First-principles data

Calculations on Ru(EtCp)2 adsorbed on bare monoclinic HfO2(001) (coverage 0.95 per nm², intact) with HSE06-D3//r2SCAN+rVV10 (remark: not checked against measurements; partly dissociated, with a bond stretched by over 18%; the surface is metastable, as it has a lower form; a bond of the surface opens) yield an electronic adsorption energy ΔE_ads, exothermic negative of -1.56 eV.
Calculations on SiH3(NMe2) adsorbed on AlN(10-10), with one F on each top Al and one H on each top N (coverage 1.08 per nm², intact) with HSE06-D3//r2SCAN+rVV10 (remark: not checked against measurements) yield an electronic adsorption energy ΔE_ads, exothermic negative of -0.59 eV.
With optB88-vdW//rev-vdW-DF2, we obtain for Si3H8 adsorbed on Si-terminated CoSi2(111) precovered with 4.0 cyclopentadienyl (Cp) per nm² (1.49 nm² cell) (remark: the same calculation in rev-vdW-DF2 missed its lab check on clean surfaces; the layer has a lower arrangement that the search missed) an adsorbate binding energy (negative = attractive) of -0.74 eV.
Calculations on Sc(Me-amd)3 adsorbed on Al/Sc-terminated Al3Sc(111) precovered with 15.3 Al per nm² (2.03 nm² cell, Me-amd: N,N'-dimethylacetamidinate) with rev-vdW-DF2 (remark: this method missed its lab check on clean surfaces; the surface itself rearranges; the layer rearranges into a higher form than its reference, and a lower one may exist) yield an adsorbate binding energy (negative = attractive) of -3.09 eV.
With RPBE//rev-vdW-DF2, we obtain for Al(CH3)3_ad on the RhAl(110) facet terminated by both Al and Rh and already bearing CH3 at a surface density of 7.9 nm⁻² (1.01 nm² cell) (remark: the same calculation in rev-vdW-DF2 missed its lab check on clean surfaces; an adsorbed state may be short-lived) an adsorbate binding energy (negative = attractive) of 0.17 eV.
With r2SCAN+rVV10, we obtain for CoCp(CO)2 adsorbed on bare rutile TiO2(110) (coverage 0.87 per nm², intact) (remark: not checked against measurements; depends on the slab's thickness) an electronic adsorption energy ΔE_ads, exothermic negative of -1.11 eV.
Calculations on AlH3(N(CH3)3) adsorbed on Ru(0001) precovered with 9.8 O per nm² (1.02 nm² cell) with RPBE//rev-vdW-DF2 (remark: the same calculation in rev-vdW-DF2 missed its lab check on clean surfaces; it may split as it lands) yield an adsorbate binding energy (negative = attractive) of -2.27 eV and a change in adsorption energy relative to the clean surface (positive = weaker binding) of 0.76 eV.
With r2SCAN+rVV10//rev-vdW-DF2, we obtain for H2* on Al/Ni-terminated NiAl(110) precovered with 7.5 I*/nm² (0.94 nm² cell) (remark: the same calculation in rev-vdW-DF2 missed its lab check on clean surfaces) an adsorbate binding energy (negative = attractive) of -0.05 eV and a change in adsorption energy relative to the clean surface (positive = weaker binding) of -0.02 eV.